Computed values

Crystal & Symmetry & Method & Result \\
\hline
CuP4Se4I & Cmce & HSE06 & theoretical minimum direct energy gap 2.51 eV; theoretical fundamental gap including spin–orbit effects 2.38 eV; theoretical direct gap Eg,dir with spin-orbit coupling included 2.42 eV \\
tetragonal NaAg3Cl4 & I-42m & HSE06 & theoretical minimum direct energy gap 3.17 eV; theoretical fundamental gap including spin–orbit effects 2.77 eV \\
monoclinic Mn4OF8 & Cc & HSE06 & theoretical minimum direct energy gap 2.83 eV \\
triclinic PaHCl6 & P-1 & HSE06 & theoretical minimum direct energy gap 4.12 eV; theoretical fundamental gap including spin–orbit effects 3.91 eV; theoretical direct gap Eg,dir with spin-orbit coupling included 3.94 eV \\
Rb2MnH5 & P4/mmm & HSE06 & theoretical minimum direct energy gap 1.67 eV \\
rhombohedral Rh2Sn3S3 & R-3 & HSE06 & theoretical minimum direct energy gap 1.08 eV; theoretical fundamental gap including spin–orbit effects 1.01 eV; theoretical direct gap Eg,dir with spin-orbit coupling included 1.09 eV \\
TlTiVCl6 & C2/c & r2SCAN+U+rVV10 & theoretical minimum direct energy gap 1.27 eV; theoretical fundamental gap including spin–orbit effects 1.22 eV \\
orthorhombic CsCuZrTe2S & Cmcm & HSE06 & theoretical minimum direct energy gap 0.44 eV; theoretical fundamental gap including spin–orbit effects 0.32 eV; theoretical direct gap Eg,dir with spin-orbit coupling included 0.32 eV \\